Computed values

| formula | system | functional | remark | result |
|---|---|---|---|---|
| H-containing amorphous SiBCN (8 at.% H, simulated as Si28B24N54C8H10) | one Xe atom | transition-state theory on r²SCAN on r²SCAN+rVV10 geometries | not checked against measurements; the glass is a bond-switching model; uncertain by an order of magnitude or more; a real film may be far more permeable; in some cells what the saddle joins is unconfirmed, or a structure isn't fully relaxed, or the barrier is only a lower bound for its path, or one of the path's saddles is unconfirmed, so the barrier may be too low | log10 permeability in mol/(m s Pa) at 25 °C (dilute-gas limit, median of 5 cells) -78.5; log10 permeability in mol/(m s Pa) at 200 °C (dilute-gas limit, median of 5 cells) -54.9; log10 permeability in mol/(m s Pa) at 400 °C (dilute-gas limit, median of 5 cells) -42.9 |
| non-crystalline GeSe2 | one CO2 molecule, at one cell's bottleneck, centred 2.62 Å from the nearest atom of the undisturbed glass, closest contact O to Se 2.85 Å | transition-state theory on r²SCAN+rVV10 | not checked against measurements; a learned potential made the glass; the top is approximate, as no saddle converged; uncertain by an order of magnitude or more; a real film may be far more permeable | common logarithm of that cell's permeation coefficient in mol/(m s Pa) for a dilute gas at 200 °C -17.4; common logarithm of that cell's permeation coefficient in mol/(m s Pa) for a dilute gas at 400 °C -16.6 |
| non-crystalline TiSi2O6 | one Kr atom | transition-state theory on r²SCAN+rVV10 | not checked against measurements; a learned potential made the glass; uncertain by an order of magnitude or more; a real film may be far more permeable | log10 permeability in mol/(m s Pa) at 25 °C (dilute-gas limit, median of 5 cells) -48.3; log10 permeability in mol/(m s Pa) at 200 °C (dilute-gas limit, median of 5 cells) -35.8; log10 permeability in mol/(m s Pa) at 400 °C (dilute-gas limit, median of 5 cells) -29.5; log10 permeability in mol/(m s Pa) at 900 °C (dilute-gas limit, median of 5 cells) -23.0 |
| non-crystalline WO3 | one Ar atom | transition-state theory on rev-vdW-DF2 on r²SCAN+rVV10 geometries | not checked against measurements; a learned potential made the glass; its cells are open ones, with large voids; uncertain by an order of magnitude or more; a real film may be far more permeable; in some cells one of the path's saddles is unconfirmed, so the barrier may be too low, or a lower path may be missing, or the top is approximate, as no saddle converged | log10 permeability in mol/(m s Pa) at 200 °C (dilute-gas limit, median of 3 cells) -12.7; log10 permeability in mol/(m s Pa) at 400 °C (dilute-gas limit, median of 3 cells) -12.8 |